Bi₄GeTe₇ (P3̄m1, trigonal) / DD-PBE0+SOC / calculated HOMO-LUMO gap: 0.050 eV
RhCo4Ga5 (P4/mmm), neutral Rh vacancy, 40-atom cell / DFT (r2SCAN) / density of electronic states g(E) within roughly 0.4 eV on either side of the Fermi level: 0.450 states/eV per atom / spin polarisation near the Fermi level: 13.92 % / total spin magnetic moment of the cell: 8.077 Bohr magnetons / maximum site-projected spin moment: 0.746 Bohr magnetons
C₅Ta₂Zr₃ (C2/m, monoclinic), (100)-oriented surface, 4.7 Å thick / MACE-MPA-0 (machine-learned potential) / γ_surf: 3.66 J/m²
Ag₂CO₃ (P6̄, hexagonal), B replacing C (site 1 of 3), 1/6 substitution / DFT (PBEsol) (remark: doubtful) / total spin magnetic moment of the cell: 0.248 Bohr magnetons / maximum site-projected spin moment: 0.014 Bohr magnetons
F₆KNiRb₂ (Fm3̄m, cubic), Cs replacing Rb, 1/8 substitution / DFT (r2SCAN) / lattice constant a: 8.739 Å / average nearest-neighbor distance at the 12-coordinate dopant site: 3.151 Å / ΔV_atom/V_atom: 0.835 %
Ni₃Pd (R3̄m, rhombohedral), (101̄0)-oriented surface, 5.2 Å thick / DFT (r2SCAN) / γ_surf: 1.99 J/m²
As₄Ga₄InP (Imm2, orthorhombic), (010)-oriented surface, 8.1 Å thick / PET-MAD-S 1.6 (machine-learned potential) / γ_surf: 0.65 J/m²
SnTiZr (P6̄2m, hexagonal), (101̄0)-oriented surface, 6.4 Å thick / r2SCAN+SOC / density of electronic states g(E) within roughly 0.2 eV on either side of the Fermi level: 1.632 states/eV per atom
galena (PbS), Y replacing Pb, 1/16 substitution / DFT (r2SCAN) (remark: doubtful) / substitution energy: -3.36 eV
BaMg2Ge2 (I4/mmm), (100) surface, 4.6 Å film / r2SCAN+SOC (remark: doubtful: it includes the strain energy of another functional's geometry) / γ_surf: 0.82 J/m²
Pt3PdS8 (R-3m), sheet, 1 layer / rev-vdW-DF2 / formation enthalpy: -0.35 eV/atom
Ag₂SSnTe₂ (Cmc2₁, orthorhombic) / PET-OMat-S (machine-learned potential) / Voigt–Reuss–Hill shear modulus: 11.49 GPa / VRH Young's modulus: 31.40 GPa / Poisson's ratio (Voigt–Reuss–Hill average): 0.367 / v_L (polycrystal): 3.135 km s⁻¹ / transverse elastic wave velocity in the polycrystal: 1.437 km s⁻¹ / θ_D from elastic constants: 153.6 K
Hf₅Si₃ (P6₃/mcm, hexagonal) / r2SCAN+SOC / density of electronic states g(E) within roughly 0.4 eV on either side of the Fermi level: 0.471 states/eV per atom
Mg₆S₂SeTe₃ (P31m, trigonal) / PET-MAD-S 1.6 (machine-learned potential) / transverse elastic wave velocity in the polycrystal: 2.272 km s⁻¹ / θ_D from elastic constants: 248.4 K
cubic Laves phase Co₂Nb, Sb replacing Nb, 1/8 substitution / TM / density of electronic states g(E) within roughly 0.4 eV on either side of the Fermi level: 1.446 states/eV per atom
β-LiSn (I4₁/amd, tetragonal), (001)-oriented surface, 10.7 Å thick / DFT (r2SCAN) / nearest-neighbor distance averaged over all atoms: 3.036 Å / vertical distance between the film's topmost and bottommost nuclei: 8.681 Å / smallest interatomic separation: 2.997 Å